First-principles data

## C4H18N2O9P2Zn (space group P-1)
r2SCAN+rVV10 results
electrons per atom (filled shells, C 2p): 3.0
band centre from the valence band top (filled shells, C 2p): -4.83 eV
electrons per atom (filled shells, P 3p): 1.1
band centre from the valence band top (filled shells, P 3p): -4.95 eV
electrons per atom (filled shells, O 2p): 5.1
band centre from the valence band top (filled shells, O 2p): -2.83 eV

## BaCaMg2Rh (space group P4/mmm)
r2SCAN results
electrons per atom (filled shells, Ba 5p): 6.0
band centre from the Fermi level (filled shells, Ba 5p): -14.48 eV
electrons per atom (filled shells, Rh 4d): 9.1
band centre from the Fermi level (filled shells, Rh 4d): -2.03 eV

## Ir2TiY2 (space group C2/c)
r2SCAN results
electrons per atom (filled shells, Y 4d): 2.0
band centre from the Fermi level (filled shells, Y 4d): -2.45 eV
electrons per atom (filled shells, Ti 3d): 2.8
band centre from the Fermi level (filled shells, Ti 3d): -2.17 eV
electrons per atom (filled shells, Ir 5d): 8.0
band centre from the Fermi level (filled shells, Ir 5d): -3.11 eV

## Bi2PTi4 (space group I4/mcm)
r2SCAN results
electrons per atom (filled shells, Ti 3d): 3.1
band centre from the Fermi level (filled shells, Ti 3d): -1.52 eV
electrons per atom (filled shells, Bi 6s): 1.7
band centre from the Fermi level (filled shells, Bi 6s): -11.31 eV
electrons per atom (filled shells, Bi 6p): 3.7
band centre from the Fermi level (filled shells, Bi 6p): -3.00 eV

## Pu2C3-type C3La2
r2SCAN results
electrons per atom (filled shells, La 5d): 1.9
band centre from the Fermi level (filled shells, La 5d): -2.85 eV
electrons per atom (filled shells, La 4f): 0.2
band centre from the Fermi level (filled shells, La 4f): -2.40 eV
electrons per atom (filled shells, C 2p): 3.0
band centre from the Fermi level (filled shells, C 2p): -4.55 eV

## MgGa2SnN4 (space group I-42m)
r2SCAN results
electrons per atom (filled shells, Ga 4s): 0.8
band centre from the valence band top (filled shells, Ga 4s): -7.31 eV
electrons per atom (filled shells, Ga 4p): 0.9
band centre from the valence band top (filled shells, Ga 4p): -3.02 eV
electrons per atom (filled shells, Sn 5s): 1.0
band centre from the valence band top (filled shells, Sn 5s): -7.83 eV

## Ir6ScTa (space group P4/mmm)
r2SCAN results
electrons per atom (filled shells, Sc 3d): 2.0
band centre from the Fermi level (filled shells, Sc 3d): -2.61 eV
electrons per atom (filled shells, Ta 5d): 3.9
band centre from the Fermi level (filled shells, Ta 5d): -3.61 eV
electrons per atom (filled shells, Ir 5d): 7.9
band centre from the Fermi level (filled shells, Ir 5d): -3.14 eV

## Pt(NH3)4Cl2·4NH3 (space group P2_1/c)
r2SCAN+rVV10 results
electrons per atom (filled shells, Cl 3p): 5.7
band centre from the valence band top (filled shells, Cl 3p): -1.53 eV

## Ba3GeO (space group I4/mcm)
r2SCAN+rVV10 results
electrons per atom (filled shells, Ba 5p): 5.9
band centre from the valence band top (filled shells, Ba 5p): -13.98 eV
electrons per atom (filled shells, Ge 4s): 1.7
band centre from the valence band top (filled shells, Ge 4s): -7.14 eV
electrons per atom (filled shells, Ge 4p): 4.2
band centre from the valence band top (filled shells, Ge 4p): -0.98 eV

## O12ScW4 (space group C2/m)
r2SCAN+U results
electrons per atom (filled shells, Sc 3d): 1.1
band centre from the Fermi level (filled shells, Sc 3d): -5.68 eV
electrons per atom (filled shells, W 5d): 3.2
band centre from the Fermi level (filled shells, W 5d): -6.16 eV
electrons per atom (filled shells, O 2p): 4.9
band centre from the Fermi level (filled shells, O 2p): -5.45 eV

## Cu4Ga3PdSr2 (space group P-4m2)
r2SCAN results
electrons per atom (filled shells, Ga 4p): 2.7
band centre from the Fermi level (filled shells, Ga 4p): -2.41 eV

## Ca2STe (space group P6_3/mmc)
r2SCAN+rVV10 results
electrons per atom (filled shells, Te 5s): 1.8
band centre from the valence band top (filled shells, Te 5s): -10.20 eV
electrons per atom (filled shells, Te 5p): 5.4
band centre from the valence band top (filled shells, Te 5p): -1.73 eV
electrons per atom (filled shells, S 3p): 5.4
band centre from the valence band top (filled shells, S 3p): -2.82 eV